We ran r2SCAN on C2/m β-Ga2O3 with 1.67% Sb substitution on the Ga sublattice (6.3×10²⁰ dopants/cm³) (dopants: neutral and periodic, site neighbors: 6 O, lattice: undoped r2SCAN, site symmetry: m, SOC: off) (remark: not checked against measurements; another form is close in energy, and other methods may prefer it) and found that its calculated mean energy of the in-gap impurity band above the valence band maximum is 2.23 eV, its calculated in-gap impurity band minimum (energy above the VBM) is 2.10 eV, its calculated maximum energy of the in-gap impurity band (IB), referenced to Ev is 2.26 eV, its filling factor of the impurity band within the energy gap is 100 %, its projection of the in-gap impurity band onto the Sb atom is 34 % and its in-gap IB weight on the NN atoms of Sb is 51 %.

We ran LAK on r2SCAN geometries on SnO2 (P42/mnm) with Ce on 6.25% of the Sn sites (1.7×10²¹ cm⁻³) (periodic array of neutral dopants, at the undoped r2SCAN lattice, no spin-orbit coupling) (remark: not checked against measurements) and found that its calculated mean energy of the in-gap impurity band above the valence band maximum is 2.51 eV, its calculated in-gap impurity band minimum (energy above the VBM) is 2.51 eV, its calculated maximum energy of the in-gap impurity band (IB), referenced to Ev is 2.51 eV, its filling factor of the impurity band within the energy gap is 0.0 %, its projection of the in-gap impurity band onto the Ce atom is 99 % and its in-gap IB weight on the NN atoms of Ce is 0.0 %.

When Ge-substituted 3C-SiC (F-43m) at a doping level of 1.5×10²¹ atoms/cm³ (3.12% of C lattice positions) (neutral dopants in a periodic supercell, undoped r2SCAN lattice parameters, without SOC) is calculated with TASK on r2SCAN geometries (remark: not checked against measurements; the valence band edge is ill-defined), the calculated mean energy of the in-gap impurity band above the valence band maximum is 0.34 eV, the calculated in-gap impurity band minimum (energy above the VBM) is 0.16 eV, the calculated maximum energy of the in-gap impurity band (IB), referenced to Ev is 0.53 eV, the filling factor of the impurity band within the energy gap is 100 %, the projection of the in-gap impurity band onto the Ge atom is 25 % and the in-gap IB weight on the NN atoms of Ge is 16 %.

When 4H-SiC:Sn (P63mc, 0.781% of C sites, [Sn] = 3.8×10²⁰ cm⁻³) (r2SCAN cell dimensions of the dopant-free crystal, periodic neutral dopants, h site 4-fold coordinated by Si, local point group 3m, spin-orbit effects excluded) is calculated with LAK on r2SCAN geometries (remark: not checked against measurements; another form is close in energy, and other methods may prefer it), the calculated mean energy of the in-gap impurity band above the valence band maximum is 0.79 eV, the calculated in-gap impurity band minimum (energy above the VBM) is 0.59 eV, the calculated maximum energy of the in-gap impurity band (IB), referenced to Ev is 1.09 eV, the filling factor of the impurity band within the energy gap is 100 %, the projection of the in-gap impurity band onto the Sn atom is 34 % and the in-gap IB weight on the NN atoms of Sn is 20 %.

When hexagonal SiC (4H, P6₃mc) with 3.0×10²¹ P atoms/cm³ occupying 6.25% of the C positions (r2SCAN cell dimensions of the dopant-free crystal, periodic neutral dopants, h site 4-fold coordinated by Si, local point group 3m, spin-orbit effects excluded) is calculated with HSE06 on r2SCAN geometries (remark: not checked against measurements; another form is close in energy, and other methods may prefer it; its carriers are neither clearly free nor bound), the calculated mean energy of the in-gap impurity band above the valence band maximum is 2.44 eV, the calculated in-gap impurity band minimum (energy above the VBM) is 1.29 eV, the calculated maximum energy of the in-gap impurity band (IB), referenced to Ev is 3.12 eV, the filling factor of the impurity band within the energy gap is 50 %, the projection of the in-gap impurity band onto the P atom is 9 % and the in-gap IB weight on the NN atoms of P is 33 %.

When Ta-substituted In2O3 (Ia-3, 6.25% of the In sublattice, dopant concentration 1.9×10²¹ cm⁻³) (periodic supercell, dopant charge state q = 0, site next to 6 O, undoped r2SCAN cell parameters, site point group 2, SOC not included) is calculated with HSE06 on r2SCAN geometries (remark: not checked against measurements; another form is close in energy, and other methods may prefer it), the calculated mean energy of the in-gap impurity band above the valence band maximum is 0.06 eV, the calculated in-gap impurity band minimum (energy above the VBM) is -0.04 eV, the calculated maximum energy of the in-gap impurity band (IB), referenced to Ev is 0.13 eV, the filling factor of the impurity band within the energy gap is 100 %, the projection of the in-gap impurity band onto the Ta atom is 0.0 % and the in-gap IB weight on the NN atoms of Ta is 5 %.

We ran r2SCAN on 3C-SiC (F-43m) with Bi on 3.7% of the C sites (1.8×10²¹ cm⁻³) (periodic array of neutral dopants, at the undoped r2SCAN lattice, no spin-orbit coupling) (remark: not checked against measurements; the valence band edge is ill-defined) and found that its calculated mean energy of the in-gap impurity band above the valence band maximum is 0.60 eV, its calculated in-gap impurity band minimum (energy above the VBM) is 0.18 eV, its calculated maximum energy of the in-gap impurity band (IB), referenced to Ev is 1.00 eV, its filling factor of the impurity band within the energy gap is 100 %, its projection of the in-gap impurity band onto the Bi atom is 30 % and its in-gap IB weight on the NN atoms of Bi is 16 %.

When crystalline InGaZnO4 (R3m) at a substitutional Sb doping level of 1.4×10²¹/cm³ (Ga-site fraction 11.1%) (Ga/Zn layer-ordered crystal, periodic neutral dopants, pristine r2SCAN cell, no SOC) is calculated with HSE06 on r2SCAN geometries (remark: not checked against measurements), the calculated mean energy of the in-gap impurity band above the valence band maximum is 2.23 eV, the calculated in-gap impurity band minimum (energy above the VBM) is 1.78 eV, the calculated maximum energy of the in-gap impurity band (IB), referenced to Ev is 2.33 eV, the filling factor of the impurity band within the energy gap is 100 %, the projection of the in-gap impurity band onto the Sb atom is 32 % and the in-gap IB weight on the NN atoms of Sb is 48 %.